First-principles data

According to WC, a tetragonal SnP(110) slab (8.1 Å thick film) (remark: doubtful: it includes the strain energy of another functional's geometry) has a specific surface energy of 0.60 J/m2. At the GGA-PBE level, the (11-20) surface of scandium niobium carbide (ScNbC2) [R-3m, rhombohedral] (4.8 Å thick film) shows an electronic density of states at the Fermi level N(EF) of 0.536 states/eV per atom. According to PBE+D3, a 2D form of Cd2SbPS6 [Cm, monoclinic] (thickness of 2 layers) (remark: doubtful) has an electron affinity χ of 4.94 eV. At the GGA-PBEsol level, Ni6PGa2 [P-62m, hexagonal] shows an atomic volume of 11.3 Å3/atom.